Simulation summary

formula & space group & functional & bulk modulus divided by modulus of rigidity & longitudinal sound velocity [km s⁻¹] & S-wave velocity V_S [km s⁻¹] & average elastic wave velocity v_m [km s⁻¹] & T_Debye [K] & minimum phonon thermal conductivity [W/(m·K)] \\
\hline
Ba4IrO6 & R-3c & DFT-r2SCAN & 2.31 & 4.37 & 2.29 & 2.56 & 294 & 0.74 \\